{"formula": "SrCr2F6", "sg": "C2/m", "xc": "r2SCAN+U", "calculated least direct gap slope with log volume [eV]": 1.59, "log moment slope with log volume": 0.04, "hydrostatic bulk modulus [GPa]": 53.2}
{"formula": "Ba2PrSbO6", "sg": "R-3, No. 148", "xc": "DFT-r2SCAN", "remark": "4f levels left out", "calculated least direct gap slope with log volume [eV]": -7.95, "hydrostatic bulk modulus [GPa]": 132}
{"formula": "Bi4SiSe7", "sg": "P-3m1, No. 164", "xc": "r2SCAN+rVV10", "calculated least direct gap slope with log volume [eV]": 4.77, "hydrostatic bulk modulus [GPa]": 32.9}
{"formula": "Ag6V2O5(AsO4)2", "sg": "C2/c, No. 15", "xc": "DFT-r2SCAN", "calculated least direct gap slope with log volume [eV]": -0.32, "hydrostatic bulk modulus [GPa]": 75.9}